Simulation summary

AlB₃N₄ [Imm2] was studied in LAK (remark: doubtful: it includes the strain energy of another functional's geometry), where its formation energy equals -1.01 eV per atom.

TaMo₃ [Pmma] was studied in AM05, where its density of states within about 0.4 eV of the Fermi level equals 0.494 states/eV per atom.

Within PBE+U, Mg₃VRhO₆ [R3̄c] is found to have a lattice constant a of 9.282 Å and a lattice constant c of 10.28 Å.

Within PBE, ordered Cd₀.₅Hg₀.₅Se [P4/mmm] is found to have a density of states within about 0.2 eV of the Fermi level of 0.341 states/eV per atom and a mean Fermi velocity of 5.483 10⁵ m/s.